rev-vdW-DF2 predicts that the band of the bend of OH bonded to Ge and Hf (the lower in wavenumber of 2 such; one mode per cell) at the reacting site after the step O-H* + HfCl4 → O-HfCl3* + HCl on Ge(100)-(2×1) with 0.5 ML OH and 0.5 ML H (one of each on every dimer, OH all on one side of the row) (cell area 1.3 nm²) (remark: not checked against measurements; the product may have lower forms) has an out-of-plane IR intensity per cell of 0.7 km/mol.